Computed values

## ZrN (zirconium(III) nitride) in P63/mmc, under biaxial strain of +1.6% in the (0001) plane
PET-OMAD-S (machine-learned potential) results
lowest optical-branch frequency at the BZ center (negative for an imaginary mode): 165.9 cm-1